Computed values

ordered In0.5GaAl0.5O3 (R3), under biaxial strain of -0.5% in the (0001) plane
functional: DFT (PBE)
volume per atom: 10.4 Å³ per atom

BaSrTi2O6 (Cm)
functional: DFT (PBE)
calculated band gap: 2.09 eV
experimental value: Ba0.5Sr0.5TiO3 (alloy, Pm-3m): optical gap 3.96 eV (film)

Au2PtMn3Sb3 (P3m1)
functional: r2SCAN meta-GGA
density of electronic states g(E) within roughly 0.2 eV on either side of the Fermi level: 0.149 states/eV per atom
spin polarization around the Fermi energy: 91.35 %
maximum spin magnetic moment on a single atom: 4.343 μ_B

In2Ga2PSbAs2 (C2), at 6 GPa
functional: DFT (PBE)
mh* (harmonic average over directions): 0.065 m_e

SnCdO2 (P4mm)
functional: r2SCAN meta-GGA
remark: doubtful: it includes the strain energy of another functional's geometry
formation energy: -1.14 eV atom⁻¹

La2CoAlO6 (P4/mmm)
functional: AM05
remark: doubtful: the k-mesh, or the interpolation on it, may be too coarse
total magnetic moment per atom: 0.02 μ_B/atom

SnCaLi2O4 (P-3m1)
functional: PBE+D3(BJ)
formation energy: -2.00 eV atom⁻¹

In2PBr (P-6m2)
functional: rev-vdW-DF2
volume per atom: 35.4 Å³ per atom